rhombohedral ordered AlP0.5As0.5 (space group R3m), S_P, 1 out of 7; DFT-PBEsol; substitution energy: 0.3 eV
orthorhombic TiNbGe4 (space group F222); DFT-r2SCAN (remark: doubtful: it includes the strain energy of another functional's geometry); formation energy: -0.4 eV atom⁻¹
layered hexagonal AlN (0001) surface, film thickness 18.8 Å; SCAN (remark: doubtful: it includes the strain energy of another functional's geometry); surface energy σ: 1.0 J/m^2
tetragonal In2NSb (space group P-4m2), As_N, 1 out of 8; DFT-PBEsol; substitution energy: -1.1 eV
rhombohedral AlVC2 (space group R3m), Pb_Al, 1 out of 7; DFT-PBEsol (remark: doubtful); substitution energy: 3.1 eV
trigonal HfTi2N3 (space group P-3m1), Hf_Ti^0, 24-site supercell, all Δμ = 0 relative to the elemental phases; PET-OMat-S (machine-learned potential); formation enthalpy: 0.0 eV
rhombohedral ordered LiCl0.75Br0.25 (space group R-3m), Cl_Br^0, 32-site supercell, all Δμ = 0 relative to the elemental phases; SevenNet-l3i5 (machine-learned potential); formation enthalpy: -0.5 eV
In2SbAs (space group P-4m2); CHGNet 0.3.0 (machine-learned potential); maximum zone-centre phonon frequency ω_max of the modelled cell: 135.8 cm-1; enthalpy of mixing ΔH_mix from the F-43m end members InAs and InSb: 2.123 meV/atom
TiC, film with its surfaces parallel to the (001) planes, thickness ≈ 9 Å, Mo substituted for the outermost Ti; PW91; work function Φ: 3.9 eV
monoclinic PbSi2Ge3 (space group Cm); DFT (LDA); DOS near E_F (about ±0.4 eV): 0.104 states/eV per atom
NaNO2 (space group Imm2), C substituting for N, 25% C; DFT (LDA); total spin magnetic moment of the cell: 1 μB; maximum local spin moment: 0.175 μB
orthorhombic Rb2Pd3Se4 (010) surface (space group Fddd), film thickness 5.5 Å; PET-OMAD-S (machine-learned potential); surface energy σ: 0.7 J/m^2
NiAl3 (space group R-3m), (11-20) surface, 8.5 Å film; DFT-PBEsol; average nearest-neighbor distance: 2.472 Å; film thickness t from the outermost nuclear positions: 7.060 Å; min. internuclear distance: 2.303 Å
wurtzite AlP (10-10) surface (space group P63mc), film thickness 10.0 Å; PBE+D3; ionization potential: 5.7 eV
rhombohedral InAlS3 (space group R32); PET-MAD-S 1.6 (machine-learned potential); mean atomic volume: 20 Å³ per atom
monoclinic ordered AlP0.75As0.25 (space group Cm); DFT-PBEsol; mean clamped-ion dielectric constant: 8.598; directionally averaged long-wavelength refractive index: 2.932